First-principles data

dehydrated amorphous SiO2 with strained, exposed Si sites and 1.4 free OH/nm², C atom (bonded to 3 H and C; one of 4 alike) of intact adsorbed Si(OEt)4, coverage = 0.69/nm2 by r2SCAN ΔSCF on r2SCAN+rVV10 geometries (remark: not checked against measurements; one small patch, and a learned potential made the glass; the surface is metastable, as it has a lower form; at best metastable, as a reacted form is lower) → C 1s core-level shift (CLS) relative to C bonded to 3 H and C in gas-phase Si(OEt)4 0.56 eV, initial-state part of the C 1s shift (relative to C bonded to 3 H and C in gaseous Si(OEt)4) 1.14 eV, final-state (screening) part of the C 1s shift (relative to C bonded to 3 H and C in gaseous Si(OEt)4) -0.58 eV
nitrided 4H-SiC(11-20)/SiO2 stack, C atom (bonded to 1 C at 1.67 Å and 3 Si at 1.93 to 1.94 Å; bonded to the added C; 5.1 Å into the 4H-SiC from the interface) at C on Si's site (charge 0; 3.7 Å into the 4H-SiC from the interface) in a stack by HSE06 ΔSCF (remark: atoms' shifts narrowly missed their lab check; one small model of the interface) → C 1s binding energy shift with respect to the average in the interior of defect-free 4H-SiC 0.76 eV
(111) face of silicon whose topmost atoms each carry a single hydrogen atom, C atom (in C3H7O; bonded to 3 H and C; one of 2 alike) of reacted acetone (turned into C3H7O (with H from the slab, on Si)), coverage = 0.87/nm2 by r2SCAN ΔSCF on r2SCAN+rVV10 geometries (remark: not checked against measurements; other products may be lower) → ΔEB(C 1s) versus C bonded to 3 H and C in acetone vapour -1.66 eV, initial-state part of the C 1s shift (relative to C bonded to 3 H and C in gaseous acetone) -0.20 eV, final-state (screening) part of the C 1s shift (relative to C bonded to 3 H and C in gaseous acetone) -1.46 eV
hydroxylated m-HfO2(001) at a bridging OH coverage of 7.6 nm⁻², C atom (in C7H12HfNO; bonded to 3 H and N; one of 2 alike) of the adsorbed product of the step O-Hf(C5H5)(NMe2)2* + H2O → O-Hf(C5H5)(NMe2)(OH)* + HNMe2 (earlier: HfCp(NMe2)3 binds at O-H and loses NMe2 as HNMe2), coverage = 0.95/nm2 by PBEsol ΔSCF on r2SCAN+rVV10 geometries (remark: not checked against measurements; the product may have lower forms) → carbon 1s binding energy relative to that of C bonded to 3 H and one N in cyclopentadienyl tris(dimethylamino)hafnium vapour -0.41 eV
hydroxylated wurtzite-phase ZnO(10-10) carrying 3.0 terminal and 3.0 bridging OH with 3.0 co-adsorbed H2O per nm², C atom (in C4H10AlO; bonded to H, O and 2 C) of the adsorbed product of the step O-H* + AlMe2(OiPr) → O-AlMe(OiPr)* + CH4, coverage = 0.75/nm2 by r2SCAN ΔSCF on r2SCAN+rVV10 geometries (remark: not checked against measurements; the product may have lower forms) → C 1s binding energy shift relative to C bonded to H, O and 2 C in gas-phase AlMe2(OiPr) -0.95 eV, initial-state part of the C 1s shift (relative to C bonded to H, O and 2 C in gaseous AlMe2(OiPr)) 0.14 eV, ΔEFS, final-state contribution to the C 1s BE shift relative to C bonded to H, O and 2 C in gaseous DMAI -1.09 eV
α-Al2O3 [R-3c], C on O's site next to Zr on Al's site, charge +1, atom: C with 1 O at 1.71 Å, 3 Al at 1.97 to 2.03 Å and 1 Zr at 2.16 Å, part of the defect by HSE06 ΔSCF on r2SCAN geometries (remark: such values missed their lab check) → C 1s binding energy minus that of carbon substituting for aluminum in charge state +1 -8.63 eV
bare Cu(111), C atom (in a molecule with no bond to the surface; bonded to 3 H and C; one of 3 alike) of intact adsorbed NEt3, coverage 1.14 per nm² by r2SCAN ΔSCF on r2SCAN+rVV10 geometries (remark: not checked against measurements; the hole is probably overscreened in this small cell; a charge-transfer final state, so the main line may lie higher) → core-level C 1s binding-energy shift (relative to C bonded to 3 H and C in gaseous NEt3, after adding the adsorbate-free surface's work function) -0.59 eV, final-state (screening) part of the C 1s shift (relative to C bonded to 3 H and C in gaseous NEt3, after adding the adsorbate-free surface's work function) -1.86 eV
(111)-oriented TiN with one NH on every N site of the next growth layer, C atom (bonded to 3 F and C; C-F 1.35 to 1.36 Å, C-C 1.49 Å) of intact adsorbed hexafluoroacetylacetone (enol), coverage = 1.08/nm2 by r2SCAN ΔSCF on r2SCAN+rVV10 geometries (remark: not checked against measurements; an idealized termination; a bond of the surface opens) → core-level C 1s binding-energy shift (relative to C bonded to 3 F and C in gaseous Hhfac, 1.34, 1.34, 1.34 and 1.52 Å from its heavy neighbours, after adding the adsorbate-free surface's work function) -4.57 eV, initial-state part of the C 1s shift (relative to C bonded to 3 F and C in gaseous Hhfac, 1.34, 1.34, 1.34 and 1.52 Å from its heavy neighbours, after adding the adsorbate-free surface's work function) -2.71 eV, final-state (screening) part of the C 1s shift (relative to C bonded to 3 F and C in gaseous Hhfac, 1.34, 1.34, 1.34 and 1.52 Å from its heavy neighbours, after adding the adsorbate-free surface's work function) -1.86 eV
bare rutile TiO2(110), C atom (in C2H5; bonded to 2 H and C, and to Ti of the surface) of the adsorbed product of the step ZnEt2 → ZnEt* + Et*, coverage 0.87 per nm² by PBEsol ΔSCF on r2SCAN+rVV10 geometries (remark: not checked against measurements; the product may have lower forms) → C 1s binding energy shift vs. C bonded to 3 H and C in gas-phase DEZ -1.67 eV
pristine (10-10) facet of β-phase Si3N4, C atom (bonded to 3 H and C; C-C 1.52 Å) of intact adsorbed ZnEt2, coverage = 0.76/nm2 by PBEsol ΔSCF on r2SCAN+rVV10 geometries (remark: not checked against measurements; at best metastable, as a reacted form is lower) → C 1s binding energy shift vs. C bonded to 3 H and C in gas-phase DEZ -0.50 eV
bare Ge(100) in the p(2×2) buckled-dimer reconstruction, C atom (in C6H18N3Zr; bonded to 3 H and N; C-N 1.47 Å) of the adsorbed product of the step Zr(NMe2)4 → Zr(NMe2)3* + NMe2*, coverage = 0.78/nm2 by r2SCAN ΔSCF on r2SCAN+rVV10 geometries (remark: not checked against measurements; the product may have lower forms) → C 1s core-level shift (CLS) vs. gas-phase Zr(NMe2)4 C bonded to 3 H and N, mean of 8 alike atoms 0.05 eV, initial-state part of the C 1s shift (relative to C bonded to 3 H and N in gaseous Zr(NMe2)4, a mean over 8 such atoms) 1.99 eV, relaxation (final-state) contribution to the C 1s core-level shift relative to C bonded to 3 H and N in gaseous Zr[N(CH3)2]4, mean over 8 such atoms -1.94 eV
4H-SiC [P63mc], Re on Si's site, 4H polytype, charge -1, on the Si site with 4 C at 1.89 to 1.90 Å, atom: C with 3 Si at 1.86 Å and 1 Re at 2.03 Å, 2.0 Å from the defect by r2SCAN ΔSCF (remark: such values missed their lab check) → C 1s XPS chemical shift vs. the equivalent site in the defect-free crystal -0.70 eV, ΔEB(C 1s) relative to the perfect-crystal C site average -0.67 eV, C 1s initial-state CLS vs. the equivalent site in defect-free bulk -0.48 eV, final-state term of the C 1s CLS (referenced to the equivalent site in the defect-free bulk) -0.22 eV
pristine (-111) facet of m-ZrO2, C atom (bonded to O and Co; one of 5 alike) of intact adsorbed dicobalt hexacarbonyl tert-butylacetylene, coverage = 0.75/nm2 by HSE06 ΔSCF on r2SCAN+rVV10 geometries (remark: not checked against measurements; at best metastable, as a reacted form is lower; less sure, as electrons probably drifted into a level that the hole pulls down) → core-level C 1s binding-energy shift (relative to C bonded to O and Co in gaseous CCTBA, a mean over 6 such atoms) -1.21 eV
bare Ru(0001), C atom (in C6H7; bonded to H and 2 C, and to Ru of the surface; one of 4 alike) of reacted Pt(MeCp)Me3 (split into C2H6Pt (on Ru), C6H7 (on Ru) and CH3 (on Ru)), coverage 0.99 per nm² by RPBE ΔSCF on r2SCAN+rVV10 geometries (remark: not checked against measurements; other products may be lower) → core-level C 1s binding-energy shift (relative to C bonded to H, 2 C and Pt in gaseous Pt(MeCp)Me3, a mean over 4 such atoms, after adding the adsorbate-free surface's work function) -1.15 eV